r2SCAN predicts that tetragonal O₂Ti [P4₂/mnm] (rutile-type, [110] uniaxial tension, all other stress components relaxed) (remark: past the first instability in r2SCAN) has a length of the most stretched Ti–O bond at 1% tensile strain of 2.002 Å, a length of the most stretched Ti–O bond at 2.5% tensile strain of 2.036 Å, a length of the most stretched Ti–O bond at 5% tensile strain of 2.098 Å, a length of the most stretched Ti–O bond at 7.5% tensile strain of 2.166 Å, a length of the most stretched Ti–O bond at 10% tensile strain of 2.240 Å and a length of the most stretched Ti–O bond at 12.5% tensile strain of 2.320 Å.